Within r2SCAN+D3(BJ), GaAlNBi (No. 31) (+3.6% biaxial strain in the (010) plane) is found to have a longest N–X distance (X = first-shell neighbor) of 2.025 angstrom and a strain along the (010) plane normal of -2.491 %.